[r2SCAN meta-GGA] orthorhombic Si2ON2 (disilicon dinitride oxide) in Cmc2_1, substitutional carbon on the silicon site (remark: this charge state isn't settled): Q_Bader(C), q = -4 = -0.74 e